Calculated properties

Formula & Space group & Case & Theory & Remark & Result \\
\hline
B2 CoAl & Pm-3m & As substituting for Al, 1 in 16 & mBEEF & - & density of states within about 0.4 eV of the Fermi level 0.390 states/eV per atom; spin polarisation near the Fermi level 54.41 %; net spin moment of the cell 5.138 μB; largest spin moment on one atom 0.443 μB \\
HfPdAu2 & Pmmn & (001) surface, 15.0 Å film & DFT (PBEsol) & - & surface energy 1.57 J/m² \\
Cd2GeAs4 & Pnma & V substituting for Cd, 1 in 8 & DFT (PBEsol) & - & substitution energy 0.69 eV \\
ordered Mg$_{0.75}$Cd$_{0.25}$Te & P$\bar{4}$m2 & tellurium-site bismuth (BiTe) (next to 2 Cd and 2 Mg), 1/16 substitution & DFT (PBEsol) & doubtful & net spin moment of the cell 0.333 μB; largest spin moment on one atom 0.101 μB \\
Cu$_{2}$Ni & P$\bar{3}$m1 & - & DFT (PBEsol) & - & density of states within about 0.4 eV of the Fermi level 0.690 states/eV per atom \\
Fe$_{2}$GaNi(1 0 0) surface & I4/mmm & 6.9 Å thick film & BEEF-vdW & doubtful: it includes the strain energy of another functional's geometry & surface energy 1.92 J/m² \\
InMgNiRh(1 1 0) surface & F$\bar{4}$3m & 8.8 Å thick film & vdW-DF3-opt1 & - & work function 4.52 eV \\
VCr3 & Cmcm & (001) surface, 4.0 Å film & r2SCAN meta-GGA & - & surface energy 3.39 J/m² \\
beta-divanadium pentoxide & - & oxygen-site germanium (Ge$_{\mathrm{O}}$) (site 5 of 5), 1/20 substitution & DFT-LDA & doubtful: the moment doesn't fit the electron count, so bands are partly filled on this k-mesh & net spin moment of the cell 3.779 μB; largest spin moment on one atom 1.080 μB \\
AgF$_{6}$Sn & P$\bar{1}$ & neutral silver vacancy (VAg), periodic cell with 32 atoms & r2SCAN meta-GGA & - & mean outward shift of the defect site's first shell of neighbours 0.145 Å; largest shift of a host atom 0.232 Å \\
Zr2InN & Cmcm & (001) surface, 4.6 Å film & HSEsol & - & work function 3.48 eV \\
Ag3AsSe4 & Pmn21 & (100) surface, 11.9 Å film & HSE06 hybrid DFT & - & electron affinity 3.83 eV \\
Nb6PtAg & Pm-3 & Au substituting for Pt, 1 in 4 & r2SCAN meta-GGA & - & lattice constant a 5.202 Å; mean distance from the doped site to its 12 nearest neighbours 2.915 Å; change in volume per atom 0.373 % \\
HfVGe & P4/nmm & (001) surface, 21.6 Å film & r2SCAN+SOC & - & work function 2.83 eV \\
CaK$_{2}$S$_{4}$Sn$_{2}$(0 1 0) surface & C2/m & 4.0 Å thick film & HSE06 hybrid DFT & - & electron affinity 2.82 eV \\
Ru$_{3}$Si$_{2}$Ta & P4/mmm & - & EV93 & - & calculated band gap 0.00 eV \\